Calculations on La2Ir4CuGe3 (space group P-4m2) with r²SCAN yield a principal EFG component V_zz at the La site of 2.50 ×10²¹ V/m², a La quadrupolar asymmetry parameter η_Q of 0.99, an absolute value of eQV_zz/h at the lanthanum nucleus of 12.5 MHz, a maximum lanthanum nuclear quadrupole resonance (NQR) frequency of 2.39 MHz, a principal EFG component V_zz at the Cu site of -1.27 ×10²¹ V/m² and a Cu quadrupolar asymmetry parameter η_Q of 0.00.
With r²SCAN, we obtain for Ba2In3Sn2 (space group C2/m) a principal EFG component V_zz at the Ba site of 4.51 ×10²¹ V/m², a Ba quadrupolar asymmetry parameter η_Q of 0.47, an absolute value of eQV_zz/h at the barium nucleus of 25.8 MHz, a maximum barium nuclear quadrupole resonance (NQR) frequency of 13.3 MHz, a principal EFG component V_zz at the Sn site of -9.55 ×10²¹ V/m² and a Sn quadrupolar asymmetry parameter η_Q of 0.40.
With r²SCAN, we obtain for CrHf6As2 (space group P-62m) a principal EFG component V_zz at the Cr site of 5.09 ×10²¹ V/m², a Cr quadrupolar asymmetry parameter η_Q of 0.00, an absolute value of eQV_zz/h at the chromium nucleus of 18.4 MHz, a maximum chromium nuclear quadrupole resonance (NQR) frequency of 9.22 MHz, a principal EFG component V_zz at the As site of -1.23 ×10²¹ V/m² and an As quadrupolar asymmetry parameter η_Q of 0.14.
With r²SCAN, we obtain for Zn2MgSc (space group P6_3/mmc) a principal EFG component V_zz at the Sc site of -1.15 ×10²¹ V/m², a Sc quadrupolar asymmetry parameter η_Q of 0.00, an absolute value of eQV_zz/h at the scandium nucleus of 6.12 MHz, a maximum scandium nuclear quadrupole resonance (NQR) frequency of 1.31 MHz, a principal EFG component V_zz at the Mg site of 1.61 ×10²¹ V/m² and a Mg quadrupolar asymmetry parameter η_Q of 0.00.
With r²SCAN+U+rVV10, we obtain for CrRbCl3 (space group C2/c) a principal EFG component V_zz at the Rb site of 2.37 ×10²¹ V/m², a Rb quadrupolar asymmetry parameter η_Q of 0.70, an absolute value of eQV_zz/h at the rubidium nucleus of 7.66 MHz and a maximum rubidium nuclear quadrupole resonance (NQR) frequency of 4.13 MHz.
Calculations on InY3C3 (space group Pmma) with r²SCAN yield a principal EFG component V_zz at the In site of -12.1 ×10²¹ V/m², an In quadrupolar asymmetry parameter η_Q of 0.06, an absolute value of eQV_zz/h at the indium nucleus of 226 MHz and a maximum indium nuclear quadrupole resonance (NQR) frequency of 37.6 MHz.
With r²SCAN, we obtain for Y5O10Te2Br3 (space group C2/m) a principal EFG component V_zz at the Te site of -48.3 ×10²¹ V/m² and a Te quadrupolar asymmetry parameter η_Q of 0.17.
With r²SCAN, we obtain for LiCmOSe (space group P4/nmm) a principal EFG component V_zz at the Li site of -0.041 ×10²¹ V/m², a Li quadrupolar asymmetry parameter η_Q of 0.00, an absolute value of eQV_zz/h at the lithium nucleus of 0.040 MHz, a maximum lithium nuclear quadrupole resonance (NQR) frequency of 0.020 MHz, a principal EFG component V_zz at the O site of 0.34 ×10²¹ V/m² and an O quadrupolar asymmetry parameter η_Q of 0.00.
Calculations on BaHfB2O6 (space group R-3c) with r²SCAN yield a principal EFG component V_zz at the O site of -5.61 ×10²¹ V/m², an O quadrupolar asymmetry parameter η_Q of 0.93, an absolute value of eQV_zz/h at the oxygen nucleus of 3.47 MHz and a maximum oxygen nuclear quadrupole resonance (NQR) frequency of 0.929 MHz.
Calculations on Sc6CrSb2 (space group P-62m) with r²SCAN yield a principal EFG component V_zz at the Cr site of 3.71 ×10²¹ V/m², a Cr quadrupolar asymmetry parameter η_Q of 0.00, an absolute value of eQV_zz/h at the chromium nucleus of 13.4 MHz, a maximum chromium nuclear quadrupole resonance (NQR) frequency of 6.72 MHz, a principal EFG component V_zz at the Sb site of 1.55 ×10²¹ V/m² and a Sb quadrupolar asymmetry parameter η_Q of 0.00.
With r²SCAN, we obtain for Zn3Ni2Sc (space group P6/mmm) a principal EFG component V_zz at the Sc site of 5.79 ×10²¹ V/m², a Sc quadrupolar asymmetry parameter η_Q of 0.00, an absolute value of eQV_zz/h at the scandium nucleus of 30.8 MHz, a maximum scandium nuclear quadrupole resonance (NQR) frequency of 6.60 MHz, a principal EFG component V_zz at the Ni site of 2.29 ×10²¹ V/m² and a Ni quadrupolar asymmetry parameter η_Q of 0.00.
Calculations on AlTi4C2P (space group P-6m2) with r²SCAN yield a principal EFG component V_zz at the Al site of -4.62 ×10²¹ V/m², an Al quadrupolar asymmetry parameter η_Q of 0.00, an absolute value of eQV_zz/h at the aluminum nucleus of 16.4 MHz, a maximum aluminum nuclear quadrupole resonance (NQR) frequency of 4.91 MHz, a principal EFG component V_zz at the C site of 0.27 ×10²¹ V/m² and a C quadrupolar asymmetry parameter η_Q of 0.00.
With r²SCAN, we obtain for Cr2PrRbO8 (space group P-3m1) a principal EFG component V_zz at the Rb site of -2.96 ×10²¹ V/m², a Rb quadrupolar asymmetry parameter η_Q of 0.00, an absolute value of eQV_zz/h at the rubidium nucleus of 9.56 MHz, a maximum rubidium nuclear quadrupole resonance (NQR) frequency of 4.78 MHz, a principal EFG component V_zz at the Cr site of -0.76 ×10²¹ V/m² and a Cr quadrupolar asymmetry parameter η_Q of 0.00.
With r²SCAN+rVV10, we obtain for Sn2CsBr5 (space group I4/mcm) a principal EFG component V_zz at the Cs site of 0.67 ×10²¹ V/m², a Cs quadrupolar asymmetry parameter η_Q of 0.00, an absolute value of eQV_zz/h at the cesium nucleus of 0.056 MHz, a maximum cesium nuclear quadrupole resonance (NQR) frequency of 0.012 MHz, a principal EFG component V_zz at the Sn site of 13.3 ×10²¹ V/m² and a Sn quadrupolar asymmetry parameter η_Q of 0.66.
Calculations on Ru4YSi2 (space group P4_2/mnm) with r²SCAN yield a principal EFG component V_zz at the Si site of 2.22 ×10²¹ V/m² and a Si quadrupolar asymmetry parameter η_Q of 0.82.
With r²SCAN+rVV10, we obtain for C12H18N4O (space group P-1) a principal EFG component V_zz at the O site of 16.2 ×10²¹ V/m², an O quadrupolar asymmetry parameter η_Q of 0.92, an absolute value of eQV_zz/h at the oxygen nucleus of 10.0 MHz and a maximum oxygen nuclear quadrupole resonance (NQR) frequency of 2.69 MHz.